- (101) surface of α-cristobalite SiO2 with 4.9 Q³ silanols per nm², reaction Mg-O-H* + SiMe3(NMe2) → Mg-O-SiMe3* + HNMe2 (next cycle's ligand exchange; following O-H* + MgCp2 → O-Mg(C5H5)* + CpH and then O-Mg(C5H5)* + H2O → O-Mg(OH)* + CpH; the grafted Mg is bonded to two O and one OH of the surface), 1.63 nm² cell: RPBE//r2SCAN+rVV10 (remark: r2SCAN+rVV10 missed its lab check on barriers; a higher saddle may lie on the way; other bonds change too; the reference surface relaxed to a lower form; the saddle covers only part of the step; the starting fragment isn't quite the equation's) reverse activation barrier E_a,r with respect to the adsorbed products 1.55 eV, overall barrier E_b (biggest climb from any state to a downstream state, up to and including desorption) 0.83 eV
- interstitial C atom in a symmetric Ru(0001)/amorphous Al2O3/Ru(0001) structure, 1.1 Å from the electrode's outer plane at interface 1, 10.5×10¹³ per cm²: HSE06 (remark: one site in one model; run without spin; only its sign was checked against measurements) shift of the metal/oxide barrier for electrons (positive toward higher effective work function) 0.06 eV
- a bilayer of SnSSe (Se-Sn-S from the bottom) on SnS2 in AbC CbA stacking, sites lettered from the bottom, anions in capitals, strained to a common lattice: r2SCAN+rVV10 (remark: not checked against measurements) energy referenced to the AbC AcB stacking order 75.31 meV per unit cell, distance from the top atomic plane of the lower layer to the bottom atomic plane of the upper layer 3.846 angstrom, change in electrostatic potential from the bottom vacuum to the top vacuum -324.0 mV
- an O vacancy with added 2 H near the interface of amorphous HfO2 on amorphous SiO2, 2.7 Å into the amorphous HfO2 from interface 1: HSE06 (remark: one site in one model) total spin moment in charge state -2 0.00 μB
- bare rutile TiO2(110), surface O atom (bonded to 2 Ti, and to Mo of the adsorbate; 0.1 Å above the adsorbate-free surface's top heavy atom) beside reacted MoO2Cl2 (split into ClMoO2 (on O and Ti) and Cl (on Ti)), coverage 0.87 per nm²: HSE06 ΔSCF on r2SCAN+rVV10 geometries (remark: its lab check passed, but had no case like this; other products may be lower) E_B(O 1s) (adsorbate-free surface E_vac = 0, calibrated to one experimental line) 537.10 eV, O 1s chemical shift referenced to the substrate's own O 1s line 0.96 eV
- AB-type thermal ALD of MoSi2 on silicon-terminated hexagonal MoSi2(10-11) (A = Mo(C6H6)2, B = SiH2I2), doses: 10 Pa for 2 s then 100 Pa for 10 s, with 5 s purges: a mean-field microkinetic model on RPBE//rev-vdW-DF2 (worse than guessing on published processes) (remark: this model missed its lab check; the model has no sink for the precursor's carbon, so any that stays limits growth; some by-products' volatility is assumed; saturation is unsure, as dense layers rebuild the surface; no growth of MoSi2; that may be false, as this functional puts deposition too far uphill) net Mo loading per cycle at T = 100 °C 0.00 atoms/nm², net Si loading per cycle at T = 100 °C 0.00 atoms/nm², net Mo loading per cycle at T = 200 °C 0.00 atoms/nm², net Si loading per cycle at T = 200 °C 0.00 atoms/nm², net Mo loading per cycle at T = 300 °C 0.00 atoms/nm², net Si loading per cycle at T = 300 °C 0.00 atoms/nm²
- β-Si3N4(0001) with surface densities of 6.0 nm⁻² for NH2 and 6.0 nm⁻² for NH, band of the scissor of NH2 bonded to Hf and Si (one mode per cell) at the reacting site after the step N-Hf(NH2)(NMe2)2* + NH3 → N-Hf(NH2)2(NMe2)* + HNMe2 (earlier: Hf(NMe2)4 binds at N-H and loses NMe2 as HNMe2, then NH3 replaces the grafted group's NMe2 with NH2, releasing HNMe2), 1.5 nm² cell: PBEsol (remark: not checked against measurements; another conformer than in r2SCAN+rVV10; the product may have lower forms) IR intensity per cell with the field normal to the surface 4.6 km/mol
- OsAl (Pm-3m, cubic), ruthenium diffusion via vacancies, on Al's site, paired with a vacancy of Al, rich limits set by the pure elements or spontaneous vacancies, ignoring other compounds: PBEsol on r2SCAN geometries (remark: the same calculation in r2SCAN missed its lab check; an upper bound; diffusion in real samples may be far faster) Os-rich activation energy for diffusion via equilibrium vacancies 5.99 eV, Al-rich activation energy for diffusion via equilibrium vacancies 6.70 eV
- the reaction tmeda* → CH3N(CH2)CH2CH2N(CH3)CH3* + H* on Al-terminated NiAl(100), tmeda: tetramethylethylenediamine: r2SCAN+rVV10//rev-vdW-DF2 (remark: the same calculation in rev-vdW-DF2 missed its lab check) activation barrier relative to the adsorbed reactant 1.26 eV, E_TS relative to the gas-phase reactant -0.62 eV
- HfF4(100), reaction Hf(N2H4)* + 4 F* → Hf vacancy + HfF4(N2H4)(g) at a top Hf atom (originally bonded to 6 F), 1.52 nm² cell: r2SCAN+rVV10 (remark: not checked against measurements) desorption energy (E_des) of the etch product 4.57 eV
- an SnS-type monolayer of SiGeSeTe (Si and Te above, Ge and Se below), lowest form kept from a search in a 2×2 cell, on the polar form's lattice, space group Pm: r2SCAN+rVV10 (remark: not checked against measurements; the gap closes away from the polar form, so it's sensitive to the k-mesh; only roughly relaxed, and may have returned to the polar or another known form) relative energy (polar phase set to zero) 0.00 meV per 4-atom cell
- gas-phase DI process e⁻ + Co(SiH3)(CO)4 → Co(SiH3)(CO)3⁺ + CO + 2e⁻ accompanied by isomerization of the fragment ion: B2GP-PLYP-D3(BJ)//ωB97X-D3(BJ) (remark: not checked against measurements; the double hybrid and the other functionals disagree; spin-contaminated) E_th (thermochemical, 0 K) 11.24 eV